monoclinic PtI2 (C2/m) | r2SCAN+rVV10 | magnetic moment per atom 0.00 μ_B/atom
hexagonal NaTl2Ag3S3 (P6_3/mmc) | r2SCAN+rVV10 | magnetic moment per atom 0.00 μ_B/atom
trigonal Be4UN4 (P-3m1) | r2SCAN (remark: the magnetic order is undecided) | magnetic moment per atom 0.08 μ_B/atom
Eu3InO (Pm-3m) | r2SCAN | magnetic moment per atom 0.00 μ_B/atom